First-principles data

When the reaction Hf(NO3)4 → Hf(NO3)3* + NO3* at a full inhibitor layer of acetic acid (bound by AcOH + OH* → C2H3O2* + H2O; 6.7 per nm²), less one molecule per cell, on amorphous HfO2 with 6.7 OH per nm² (1.19 nm² cell, gas at 10 Pa) is calculated with transition-state theory on optB88-vdW//r2SCAN+rVV10 (remark: not checked against measurements; an unconfirmed saddle; one patch of a glass that a learned potential made; with estimated vibrations), the log10 of the surface reaction rate constant relative to the adsorbed state, k in s⁻¹, T = 250 °C is -3.9.